Simulation summary

We ran r²SCAN+rVV10 on the 180° (100) domain wall of tetragonal Pb0.833Ca0.167TiO3 (one random arrangement of 180 sites) and found that its mean Pb bond length inside a domain is 2.653 Å, its mean Ca bond length inside a domain is 2.531 Å, its mean Ti bond length inside a domain is 1.923 Å, its avg. Pb bond length, DW region is 2.825 Å, its avg. Ca bond length, DW region is 2.590 Å and its avg. Ti bond length, DW region is 1.923 Å.

When the 180° (100) domain wall of tetragonal Pb0.500Sr0.500TiO3 (one random arrangement of 180 sites) is calculated with r²SCAN+rVV10, the mean Pb bond length inside a domain is 2.801 Å, the mean Sr bond length inside a domain is 2.767 Å, the mean Ti bond length inside a domain is 1.970 Å, the avg. Pb bond length, DW region is 2.791 Å, the avg. Sr bond length, DW region is 2.763 Å and the avg. Ti bond length, DW region is 1.967 Å.

We ran r²SCAN+rVV10 on the 180° (110) domain wall of tetragonal PbTiO3 (at +1% biaxial strain across the polar axis) and found that its mean Pb bond length inside a domain is 2.659 Å, its mean Ti bond length inside a domain is 2.007 Å, its avg. Pb bond length, DW region is 2.829 Å, its avg. Ti bond length, DW region is 2.004 Å, its mean bond length of Pb at the moving wall's transition state is 2.830 Å and its mean bond length of Ti at the moving wall's transition state is 2.002 Å.

We ran r²SCAN+rVV10 on 4H-PbSnO3 (stress-free, space group P31c) (remark: not checked against measurements; the 4H hexagonal cell's phonons weren't tested) and found that its ⟨Pb–X⟩ bond length is 2.546 Å, its Pb effective coordination number is 5.5, its ⟨Sn–X⟩ bond length is 2.068 Å and its Sn effective coordination number is 5.9.